{"compound": "Pb4SSe3", "space_group": "C2/m", "system": "(010) surface, 4.3 Å film", "method": "hybrid DFT (HSE06)", "ionization potential (IP) [eV]": 5.19}
{"compound": "zirconium lead oxide (ZrPbO₄)", "space_group": "I4₁/a, tetragonal", "system": "(110) surface, 5.5 Å slab", "method": "r2SCAN+rVV10", "ionization potential (IP) [eV]": 6.11}
{"compound": "arsenic", "space_group": "P3̄m1, trigonal", "system": "2D sheet, 1 ML", "method": "PBEsol+D3(BJ)", "ionization potential (IP) [eV]": 5.42}
{"compound": "lanthanum(III) selenide(100)", "space_group": "P2₁/m, monoclinic", "system": "8.2 Å slab", "method": "DFT (PBEsol)", "ionization potential (IP) [eV]": 5.18}
{"compound": "scandium molybdenum oxide (Sc₂MoO₆)", "space_group": "P4₂/mnm, tetragonal", "system": "(001) surface, 13.9 Å slab", "method": "r2SCAN+D3(BJ)-ATM", "ionization potential (IP) [eV]": 4.59}
{"compound": "Pb₂OF₂(100)", "space_group": "P4₂/nmc, tetragonal", "system": "8.2 Å slab", "method": "DFT-LDA", "ionization potential (IP) [eV]": 6.78}
{"compound": "indium aluminum sulfide (InAlS₃)", "space_group": "Cmc2₁, orthorhombic", "system": "2D sheet, 2-layer slab", "method": "DFT-LDA", "ionization potential (IP) [eV]": 6.92}
{"compound": "Li3YAs2", "space_group": "P-3m1", "system": "(11-20) surface, 12.6 Å film", "method": "DFT (PBEsol)", "ionization potential (IP) [eV]": 3.77}
{"compound": "Fr5AuBr4", "space_group": "I4/mmm", "system": "(100) surface, 7.8 Å film", "method": "DFT (r2SCAN)", "ionization potential (IP) [eV]": 4.33}
{"compound": "CaO2", "space_group": "Pna21", "system": "(010) surface, 7.2 Å film", "method": "SCAN", "ionization potential (IP) [eV]": 4.41}
{"compound": "In₂TeMoO₈(010)", "space_group": "Cmmm, orthorhombic", "system": "10.4 Å slab", "method": "DFT (r2SCAN)", "ionization potential (IP) [eV]": 5.46}
{"compound": "indium hafnium oxide (In₂HfO₅)", "space_group": "Cmcm, orthorhombic", "system": "(001) surface, 10.7 Å slab", "method": "MVS", "ionization potential (IP) [eV]": 6.07}